electron-induced heterolytic cleavage SeF6 → SeF5⁺ + F⁻ in the gas phase / CCSD(T)//ωB97X-D3(BJ) (remark: not checked against measurements) / thermodynamic threshold energy at 0 K: 11.19 eV
gas-phase dissociative ionization e⁻ + RhCp(cod) → Rh(cod)⁺ + Cp + 2 e⁻, cod: 1,5-cyclooctadiene / r²SCAN-D4//ωB97X-D3(BJ) (remark: not checked against measurements) / thermodynamic threshold energy at 0 K: 9.80 eV
the gas-phase dissociative electron attachment e⁻ + IrH(chd) → Ir(chd) + H⁻, chd: 1,3-cyclohexadiene / B2GP-PLYP-D3(BJ)//ωB97X-D3(BJ) (remark: not checked against measurements) / thermodynamic threshold energy at 0 K: 3.22 eV
the gas-phase dissociative ionization e⁻ + TeO2Cl2 → TeO2Cl⁺ (rearranged) + Cl + 2 e⁻ / r²SCAN-D4//ωB97X-D3(BJ) (remark: not checked against measurements) / thermodynamic threshold energy at 0 K: 11.81 eV
gas-phase electron-impact dissociative ionization Ta(CF3)Cl4 + e⁻ → Ta(CF3)Cl3⁺ (rearranged) + Cl + 2e⁻ / r²SCAN-D4//ωB97X-D3(BJ) (remark: not checked against measurements) / thermodynamic threshold energy at 0 K: 10.54 eV
ion-pair dissociation of gaseous NiF into Ni⁺ and F⁻ by electron impact / CCSD(T)//ωB97X-D3(BJ) (remark: not checked against measurements) / thermodynamic threshold energy at 0 K: 8.73 eV
the gas-phase dissociative ionization e⁻ + nPr → C2H4⁺ + CH3 + 2 e⁻, parent molecule: propyl radical / r²SCAN-D4//ωB97X-D3(BJ) (remark: not checked against measurements) / thermodynamic threshold energy at 0 K: 11.24 eV
dissociative (e,2e) reaction of gas-phase CHFI leading to neutral CFI and the H⁺ ion / PBE0-D3(BJ)//ωB97X-D3(BJ) (remark: not checked against measurements) / thermodynamic threshold energy at 0 K: 17.11 eV
gas-phase ion-pair formation e⁻ + GaMe(OMe)2 → Ga(OMe)2⁺ + CH3⁻ + e⁻ / r²SCAN-D4//ωB97X-D3(BJ) (remark: not checked against measurements) / thermodynamic threshold energy at 0 K: 10.60 eV
the gas-phase dissociative ionization e⁻ + NHiPr → NiPr + H⁺ + 2 e⁻, parent molecule: isopropylaminyl radical / ωB97M-V//ωB97X-D3(BJ) (remark: not checked against measurements) / thermodynamic threshold energy at 0 K: 17.08 eV
gas-phase dissociative electron attachment e⁻ + C5Me5H → C10H15⁻ (SMILES [CH2]C1=C(C)C(C)C(C)=C1C) + H, parent molecule: pentamethylcyclopentadiene / PBE0-D3(BJ)//ωB97X-D3(BJ) (remark: not checked against measurements) / thermodynamic threshold energy at 0 K: 3.06 eV
gas-phase dissociative ionization e⁻ + SbH2(SMe) → SbH2⁺ + SMe + 2 e⁻ / ωB97M-V//ωB97X-D3(BJ) (remark: not checked against measurements) / thermodynamic threshold energy at 0 K: 10.96 eV
gas-phase dissociative electron attachment e⁻ + MoO(Me-amd)2 → Mo(Me-amd)2 + O⁻, Me-amd: N,N'-dimethylacetamidinato / ωB97M-V//ωB97X-D3(BJ) (remark: not checked against measurements) / thermodynamic threshold energy at 0 K: 5.48 eV
gas-phase dissociative ionization e⁻ + Ir(EtCp)(C2H4) → Ir(EtCp) + C2H4⁺ + 2 e⁻ / ωB97M-V//ωB97X-D3(BJ) (remark: not checked against measurements) / thermodynamic threshold energy at 0 K: 13.18 eV
dissociative attachment process e + WO(NH2) → O⁻ + W(NH2) in the gas phase / ωB97M-V//ωB97X-D3(BJ) (remark: not checked against measurements; a ground state's spin is unsure) / thermodynamic threshold energy at 0 K: 5.72 eV
dissociative (e,2e) reaction of gas-phase GeFBr3 leading to neutral GeFBr2 and the Br⁺ ion / r²SCAN-D4//ωB97X-D3(BJ) (remark: not checked against measurements) / thermodynamic threshold energy at 0 K: 14.93 eV
gas-phase ion-pair formation e⁻ + PtCp(OH) → Pt(OH)⁻ + Cp⁺ + e⁻ / ωB97M-V//ωB97X-D3(BJ) (remark: not checked against measurements) / thermodynamic threshold energy at 0 K: 9.90 eV
dissociative electron attachment to gas-phase FeCl(CO) yielding Fe(CO)⁻ + Cl / CCSD(T)//ωB97X-D3(BJ) (remark: not checked against measurements) / thermodynamic threshold energy at 0 K: 3.73 eV
dissociative (e,2e) reaction of gas-phase HfCl3(OSiH3) leading to neutral HfCl2(OSiH3) and the Cl⁺ ion / CCSD(T)//ωB97X-D3(BJ) (remark: not checked against measurements) / thermodynamic threshold energy at 0 K: 18.16 eV
formation of the CO⁺/Mo(CO)2⁻ ion pair in electron collisions with free Mo(CO)3 molecules / PBE0-D3(BJ)//ωB97X-D3(BJ) (remark: not checked against measurements) / thermodynamic threshold energy at 0 K: 15.40 eV
Cl⁻ + Y channel in DEA to gaseous YCl / B2GP-PLYP-D3(BJ)//ωB97X-D3(BJ) (remark: not checked against measurements; an atom's spin-orbit lowering may be too small) / thermodynamic threshold energy at 0 K: 1.79 eV
gas-phase dissociative electron attachment e⁻ + PH2Et → PH2 + C2H5⁻ / B2GP-PLYP-D3(BJ)//ωB97X-D3(BJ) (remark: not checked against measurements) / thermodynamic threshold energy at 0 K: 3.19 eV
gas-phase dissociative attachment (e + Co(SiCl3)(CO)2 → SiCl3⁻ + Co(CO)2) / ωB97M-V//ωB97X-D3(BJ) (remark: not checked against measurements; the double hybrid and the other functionals disagree; a ground state's spin is unsure) / thermodynamic threshold energy at 0 K: -0.72 eV
gas-phase dissociative ionization e⁻ + AlMe(nBu) → Al(nBu) + CH3⁺ + 2 e⁻ / CCSD(T)//ωB97X-D3(BJ) (remark: not checked against measurements) / thermodynamic threshold energy at 0 K: 11.68 eV
dissociative attachment process e + RuClBr2 → Cl⁻ + RuBr2 in the gas phase / B2GP-PLYP-D3(BJ)//ωB97X-D3(BJ) (remark: not checked against measurements) / thermodynamic threshold energy at 0 K: -0.93 eV
gas-phase dissociative electron attachment e⁻ + aniline → Ph⁻ + NH2 / PBE0-D3(BJ)//ωB97X-D3(BJ) (remark: not checked against measurements) / thermodynamic threshold energy at 0 K: 3.48 eV
gas-phase dissociative ionization e⁻ + SiMe3(NCO) → SiMe2(NCO) + CH3⁺ + 2 e⁻ / r²SCAN-D4//ωB97X-D3(BJ) (remark: not checked against measurements) / thermodynamic threshold energy at 0 K: 13.80 eV
Zn(NSi2H6)⁺ + Cl + 2e⁻ channel in electron ionization of gaseous ZnCl(NSi2H6) / CCSD(T)//ωB97X-D3(BJ) (remark: not checked against measurements) / thermodynamic threshold energy at 0 K: 12.71 eV
dissociative (e,2e) reaction of gas-phase CHFBr leading to neutral CHBr and the F⁺ ion / PBE0-D3(BJ)//ωB97X-D3(BJ) (remark: not checked against measurements; a ground state's spin is unsure) / thermodynamic threshold energy at 0 K: 22.47 eV
the gas-phase dissociative electron attachment e⁻ + AlCl2(SMe) → AlCl(SMe) + Cl⁻ / CCSD(T)//ωB97X-D3(BJ) (remark: not checked against measurements) / thermodynamic threshold energy at 0 K: 1.49 eV
the gas-phase dissociative ionization e⁻ + LaCl → La + Cl⁺ + 2 e⁻ / r²SCAN-D4//ωB97X-D3(BJ) (remark: not checked against measurements; includes a large, rough spin-orbit shift; a ground state's spin is unsure; an atom's spin-orbit lowering may be too small) / thermodynamic threshold energy at 0 K: 18.14 eV
gas-phase dissociative electron attachment e⁻ + HtBu-amd → (CH3)3CNHC(CH2)NC(CH3)3⁻ + H, parent molecule: N,N'-di-tert-butylacetamidine / r²SCAN-D4//ωB97X-D3(BJ) (remark: not checked against measurements) / thermodynamic threshold energy at 0 K: 2.59 eV